Computed values

## PbZnSSe (space group No. 186)
PET-MAD-S 1.6 (machine-learned potential) results
remark: without LO-TO splitting
highest zone-center phonon: 310 cm⁻¹

## Na4Ca4As3P (space group P-43m)
HLE16 results
electron effective mass: 1.02 electron masses

## Pt6SiGe3 (space group C2/m), +1.6% uniaxial strain along [100], other dimensions held
DFT-r2SCAN results
lowest optical phonon at the zone centre (negative if imaginary): 43.96 cm⁻¹

## LiTlGeF<sub>6</sub> (space group No. 149)
DFT-HSE06 results
calculated band gap: 6.4 eV

## ordered InP<sub>0.4</sub>As<sub>0.4</sub>Sb<sub>0.2</sub> (space group No. 8), uniaxial strain ε = +1.6% along [100]
DFT-r2SCAN results
remark: doubtful: the gap is so narrow that the bands may be crossed or inverted
calculated smallest direct gap: 0.070 eV

## ScAlCl6 (space group C2)
r2SCAN+D3(BJ) results
lowest optical phonon at the zone centre (negative if imaginary): 91.71 cm⁻¹

## hafnium cobalt palladium germanide (Hf<sub>2</sub>CoPdGe<sub>2</sub>) (space group No. 156)
HISS+SOC results
calculated band gap: 0.0 eV

## Hf2SnSSe5 (space group Cm), +2% uniaxial strain along [010]
r2SCAN+D3(BJ) results
volume: 26 Å³ per atom